Calculated properties

Within HSE, Ga4NAsSb2 in P3m1 is found to have a calculated band gap of 0.00 eV.